A Zn atom (bonded to 4 O; 2.62 Å from the defect) (the higher in coupling of 2 such) at interstitial H (charge +1; as a hydroxyl; nearest metals Zn at 2.5 Å, Zn at 2.6 Å, Zn at 2.6 Å, Zn at 2.7 Å and Zn at 2.7 Å) in amorphous indium zinc oxide with an atomic In:Zn ratio of 1:1 was studied in LAK on r2SCAN geometries (remark: such values missed their lab check; a learned potential made the glass; the structure isn't a minimum in HSE06; includes a lasting rearrangement of the glass), where its ⁶⁷Zn quadrupolar coupling constant C_Q equals 24.0 MHz.